When monoclinic AlNbO4 (space group C2/m) (ε_biax = +2% in the (001) plane) is calculated with PBEsol, the strain energy per atom is 10.75 meV per atom and the mean in-plane normal stress in the tension-positive convention is 7.056 GPa. When NaCl-type MgSe (ε_biax = +3% in the (110) plane) is calculated with LDA, the strain energy per atom is 14.77 meV per atom and the mean in-plane normal stress in the tension-positive convention is 4.030 GPa. When γ-TiAl (+1.2% [001]/[110] shear strain) is calculated with EAM (force field), the strain energy per atom is 0.693 meV per atom and the shear stress component is 1.106 GPa. When monoclinic HfMo2O8 (space group C2/c) (ε_biax = +2% in the (001) plane) is calculated with PBEsol, the strain energy per atom is 5.921 meV per atom and the mean in-plane normal stress in the tension-positive convention is 3.547 GPa.